First-principles data

GGA-PBEsol predicts that an atomic S adsorbate on the (111)-oriented surface of Ni in Fm-3m, No. 225 (close-packed, square-faceted A steps separated by 12.0 Å terraces on unreconstructed vicinal (557), one S for every 7.3 Å of step) (remark: not checked against measurements) has an E_terrace − E_step (total energies at the most stable site of each kind, positive if the step is preferred) of 0.56 eV, a change in step formation energy per unit length when S moves from a terrace site to a step site of -76 meV/Å, a log10 enrichment factor of the preferred step site over the preferred terrace site from dilute-limit Boltzmann statistics at 25 °C of 9.4, a log10 enrichment factor of the preferred step site over the preferred terrace site from dilute-limit Boltzmann statistics at 200 °C of 6.0 and a log10 enrichment factor of the preferred step site over the preferred terrace site from dilute-limit Boltzmann statistics at 400 °C of 4.2. DFT-LDA gives HfO2 in the tetragonal P42/nmc phase with 6.25% lanthanum and 6.25% tantalum substitution on the cation sublattice (-2% biaxial strain relative to the polar phase's (001) plane, lowest-energy orientation for this phase, one Hf28La2Ta2O64 SQS cell) (remark: not checked against measurements; the tetragonal cell is distorted, and is tetragonal only on average) a pseudocubic lattice parameter, shortest axis of 4.917 Å, a bpc (apc ≤ bpc ≤ cpc) of 5.099 Å and a largest pseudocubic lattice parameter of 5.214 Å. r²SCAN+rVV10 gives Na on Sn's site in free-standing monolayer 1T-SnS2 (remark: the same atoms are lower as another defect; a lower bound, as the guest's own compounds aren't counted; not checked against measurements) a ΔEf, neutral charge state, Sn-rich, Na supplied by bcc Na of 2.18 eV and a ΔEf, neutral charge state, S-rich, Na supplied by bcc Na of 0.80 eV. DD-PBE0 gives (O2)_i in amorphous In–Ga–Zn–O (In:Ga:Zn = 5:1:6) (Fermi level at the bottom of the conduction band, with O2 gas as the reference state) (remark: a learned potential made the glass; not checked against measurements, and a related check on crystals missed; without dispersion) a σ(E_f) across void-adjacent sites for q = 0 of 0.25 eV, a σ(E_f) across void-adjacent sites for q = -1 of 0.24 eV and a σ(E_f) across void-adjacent sites for q = -2 of 0.26 eV.